We ran r2SCAN+rVV10 on an O atom (bonded to 2 O) of intact adsorbed O3 on monoclinic HfO2(001) after amination, with bridge-bonded NH2 at 3.8 nm⁻² and bridge-bonded OH at 3.8 nm⁻² (adsorbate coverage of 0.95 per nm²) (remark: the surface is metastable, as it has a lower form; at best metastable, as a reacted form is lower; a bond of the surface opens) and found that its d_min(O–O) is 1.41 Å, its upper end of the O–O bond-length range is 1.44 Å and its height along the surface normal, measured from the adsorbate-free slab's topmost heavy atom is 1.8 Å.